Calculated properties

ωB97M-V//r2SCAN+rVV10 run on amorphous Si3N4 with 4.3×10¹⁴ cm⁻² NH2 and 4.3×10¹⁴ cm⁻² NH, reaction N-H* + Ru(tmm)(CO)3 → N-Ru(CO)3(tmm·H)* (Ru(tmm)(CO)3 = tricarbonyl(trimethylenemethane)ruthenium) at a full inhibitor layer of CF3COOH (bound by CF3COOH + NH2* → C2O2F3* + NH3; 3.4 per nm²), less one molecule per cell,, 1.16 nm² surface unit cell (remark: not checked against measurements; its edge-sharing tetrahedra may be unusually reactive; one patch of a glass that a learned potential made; the slab has a lower form) finished: reaction energy to the adsorbed products, relative to the separated reactants = -0.15 eV
DFT-r2SCAN run on a-InZnO (In:Zn = 1:5), In atom (bonded to 5 O; 3.35 Å from the defect) at an O vacancy (charge 0; the missing O was bonded to 4 Zn; nearest metals Zn at 1.5 Å, Zn at 1.8 Å, Zn at 2.0 Å, Zn at 2.4 Å and Zn at 3.2 Å) (remark: such values missed their lab check, which had only other elements; a learned potential made the glass) finished: C_Q (e²qQ/h) of ¹¹⁵In = 125 MHz, electric field gradient asymmetry parameter = 0.46
PBE0-D3(BJ)//ωB97X-D3(BJ) run on the gas-phase dissociative electron attachment e⁻ + SbBr → Sb + Br⁻ (remark: not checked against measurements) finished: thermochemical threshold E_th(0 K) = -0.55 eV
DFT-r2SCAN run on amorphous In-Zn oxide (In:Zn = 1:3), O atom (bonded to 2 In and 2 Zn; 3.66 Å from the defect) at an O vacancy (charge 0; the missing O was bonded to 4 Zn; nearest metals Zn at 1.5 Å, Zn at 1.9 Å, Zn at 2.2 Å, Zn at 2.3 Å and Zn at 3.3 Å) (remark: not checked against measurements; a learned potential made the glass; includes a lasting rearrangement of the glass; with the core hole its sign may differ) finished: initial-state ΔBE(O 1s) vs. the O mean in the defect-free film = -0.01 eV, initial-state ΔBE(O 1s) vs. the same atom without the defect = -0.09 eV